{"formula": "orthorhombic Mg3P2O8", "sg": "Cmce", "case": "(001)-plane biaxial strain: +2%", "xc": "SG4", "calculated band gap Eg [eV]": 4.9}